First-principles data

Compound & Space group & Method & D(E) averaged from about 0.2 eV below to about 0.2 eV above E$_{F}$ [states/eV per atom] \\
\hline
tetragonal BaAl$_{4}$ & I4/mmm & LDA & 0.271 \\